monoclinic actinium magnesium titanium sulfide (Ac2MgTiS6) [P21/c], (010) face, slab: large; the study of adsorption in HSE06 (starting from r2SCAN+rVV10's structures); E_ads of CO (HSE06) -0.37 eV
monoclinic Cu2BeSiSe2S2 [Pc], (010) face; the study of adsorption in HSE06 (starting from r2SCAN's structures); E_ads of CO (HSE06) -0.50 eV